r²SCAN+rVV10, from the optical spectrum gives the copper hafnium telluride Cu3HfTe4 in P-43m a Drude plasma energy ħω_p of 2.55 eV.
r²SCAN, from the optical spectrum gives intermetallic Dy5Ru2Bi in I4/mcm a Drude plasma energy ħω_p of 2.50 eV.